DFT results

The initial uptake of tetrakis(dimethylamido)molybdenum with no inhibitor on bare C54-TiSi2(001) versus amorphous SiO2 with 4.1 OH per nm² (precursor at 10 Pa) was studied in transition-state theory on rev-vdW-DF2//r2SCAN+rVV10 (no better than guessing on published processes) (remark: this method missed its lab check on sticking probabilities; first steps on ideal surfaces, not a film's selectivity; one patch of a glass that a learned potential made; the slab has a lower form; this approach missed its lab check on selectivity; uptake on SiO2 may be too high; uptake on TiSi2(001) may be too high), where its log10 of the uptake rate on TiSi2(001) over that on SiO2 (150 °C) equals 0.0, its log10 of the uptake rate on TiSi2(001) over that on SiO2 (250 °C) equals 0.0 and its log10 of the uptake rate on TiSi2(001) over that on SiO2 (350 °C) equals 0.0.